Calculated properties

Formula	Case	Method	Zero-point correction to the activation barrier [eV]	Zero-point correction to the reaction energy (to the separated products) [eV]
Si(111), with one H on each top Si atom	etch step (*Si)SiI3 → *SiI + SiI2(g) (SiI2 leaving), 1.15 nm² cell	r²SCAN+rVV10	-0.03	-0.04